hexagonal intermetallic VMoIr6 (P-6m2) by r²SCAN+SOC => N(E) within ~0.4 eV of E_F 0.527 states/eV per atom
Fe6Ga2N (P4/mmm), V substituting for Fe (12-fold site), 1 in 24 by DFT (PBEsol) (remark: doubtful) => N(E) within ~0.4 eV of E_F 0.959 states/eV per atom, spin polarisation near the Fermi level -19.94 %, net spin magnetic moment per cell 28.97 μB, maximum site-projected spin moment 2.364 μB
rhombohedral Fe3IrSi4 (iron iridium silicide) (R3), neutral iron antisite on the iridium site, periodic cell with 32 atoms by DFT (r2SCAN) => N(E) within ~0.4 eV of E_F 0.527 states/eV per atom, spin polarisation near the Fermi level -55.13 %, net spin magnetic moment per cell 13.39 μB, maximum site-projected spin moment 1.450 μB
YbIr2 (Fd-3m) by OFR2 => N(E) within ~0.4 eV of E_F 0.883 states/eV per atom
tetragonal intermetallic Mg12In3Bi (P4/mmm), copper on the magnesium site (site 1 of 5), site fraction 1/24 by DFT (r2SCAN) (remark: doubtful) => N(E) within ~0.4 eV of E_F 0.350 states/eV per atom
tetragonal Ta2MoAlN2 (tantalum molybdenum aluminum nitride) (P4/nmm) by r²SCAN+D3(BJ) => N(E) within ~0.4 eV of E_F 0.289 states/eV per atom
monoclinic intermetallic Sr6Y3CdAg5 (C2/m), two widely spaced dopants by BEEF-vdW => N(E) within ~0.4 eV of E_F 0.989 states/eV per atom
monoclinic intermetallic Nb5Mo7Pt2Al2 (Pm) by r²SCAN+SOC => N(E) within ~0.4 eV of E_F 0.864 states/eV per atom
Ti2Ag (I4/mmm) by DFT (r2SCAN) => N(E) within ~0.4 eV of E_F 0.727 states/eV per atom
trigonal AgAuIn3PtY3 (P3) by optPBE-vdW => N(E) within ~0.4 eV of E_F 0.445 states/eV per atom
AgGa6 (P4/mmm), neutral Ga vacancy (12-fold site), 28-atom cell by DFT (r2SCAN) => N(E) within ~0.4 eV of E_F 0.360 states/eV per atom
monoclinic Ca3Ir2Si4 (calcium iridium silicide) (C2/m), sodium on the calcium site (8-fold site), site fraction 1/9 by hybrid DFT (HSE06) => N(E) within ~0.4 eV of E_F 0.309 states/eV per atom
rhombohedral intermetallic Sc2ZnAl3 (R-3m), lutetium on the scandium site, site fraction 1/8 by DFT (r2SCAN) => N(E) within ~0.4 eV of E_F 0.620 states/eV per atom
tetragonal Ta2MoSi2 (tantalum molybdenum silicide) (P4/mbm), aluminum on the silicon site, site fraction 1/12 by DFT (PBEsol) => N(E) within ~0.4 eV of E_F 0.592 states/eV per atom
B2 W0.5Mo0.5, neutral vacant molybdenum site, periodic cell with 32 atoms by DFT (PBEsol) => N(E) within ~0.4 eV of E_F 0.516 states/eV per atom
orthorhombic intermetallic TaAl2 (Pnma), manganese on the tantalum site, site fraction 1/8 by HSE12s => N(E) within ~0.4 eV of E_F 0.297 states/eV per atom, spin polarisation near the Fermi level -3.50 %, net spin magnetic moment per cell 3.845 μB, maximum site-projected spin moment 4.207 μB
tetragonal TiRh4Zn2Ge (titanium rhodium zinc germanide) (P4/mmm), neutral vacant zinc site (site 1 of 2), periodic cell with 32 atoms by DFT (PBEsol) => N(E) within ~0.4 eV of E_F 0.252 states/eV per atom
HfSnS2Te2 (Cm), neutral Sn vacancy (next to 2 S and 4 Te), 36-atom cell by r²SCAN+SOC (remark: doubtful: the average over energy may be far from the value at the Fermi level itself, and can even change the other way) => N(E) within ~0.4 eV of E_F 0.220 states/eV per atom
SnSbTe3 (P-1), neutral Sb-on-Te antisite (next to 3 Sb and 3 Sn), 30-atom cell by r²SCAN+rVV10 => N(E) within ~0.4 eV of E_F 0.421 states/eV per atom
NiAl (I41/amd), Au substituting for Ni, 1 in 18 by DFT (PBEsol) => N(E) within ~0.4 eV of E_F 0.259 states/eV per atom
hexagonal intermetallic Co3Ni (P6_3/mmc), neutral hydrogen in an interstitial position, periodic cell with 24 atoms by hybrid DFT (HSE06) (remark: doubtful: the cells may be in different spin or electronic states, so their differences needn't come from the stated change) => N(E) within ~0.4 eV of E_F 0.277 states/eV per atom, spin polarisation near the Fermi level -34.69 %, net spin magnetic moment per cell 38.26 μB, maximum site-projected spin moment 2.108 μB
rhombohedral CaCu3Se3 (calcium copper selenide) (R-3) by DFT (PBEsol) => N(E) within ~0.4 eV of E_F 0.598 states/eV per atom
L21 MgNi2Sb, silver on the nickel site, site fraction 1/16 by rVV10 => N(E) within ~0.4 eV of E_F 0.445 states/eV per atom
orthorhombic intermetallic La5Ir2Sn (Fmmm), neutral tin interstitial, periodic cell with 32 atoms by hybrid DFT (HSE06) => N(E) within ~0.4 eV of E_F 0.662 states/eV per atom